pyrite-type platinum diarsenide, temperature: 300, doping: 20; r²SCAN with spin-orbit coupling; transport effective mass of electrons for n = 10²⁰ cm⁻³ at 300 K 0.19 m0; power factor S²σ at optimal electron doping at 300 K for a relaxation time of 10 fs 5.8 μW/(cm K²); n-type PF_max (best axis, 300 K, τ = 10 fs) 5.8 μW/(cm K²); conductivity effective mass at a hole concentration of 10²⁰ cm⁻³ and 300 K 0.23 m0; p-type PF_max (300 K, τ = 10 fs) 26.4 μW/(cm K²); best-axis power factor S²σ at optimal hole doping at 300 K for a relaxation time of 10 fs 26.4 μW/(cm K²)